| Crystal | System | Method | Remark | Initial-state O 1s binding-energy shift (relative to its element's mean in the defect-free film) [eV] | Initial-state O 1s binding-energy shift (relative to the same atom without the defect) [eV] |
|---|---|---|---|---|---|
| amorphous InGaZnO_x (In/Ga/Zn molar ratio 2/1/1) | O atom (bonded to 2 In and 1 Ga; 2.53 Å from the defect) at an O vacancy holding one H (charge +1; as H on metal; the missing O was bonded to 1 In, 2 Ga and 1 Zn; nearest metals Ga at 1.8 Å, Zn at 1.8 Å, In at 2.2 Å, Ga at 2.9 Å and In at 3.7 Å) | r2SCAN meta-GGA | not checked against measurements; a learned potential made the glass; without the cell's charged background, about 0.2 eV higher per unit of positive charge; with the core hole its sign may differ | -0.45 | 0.00 |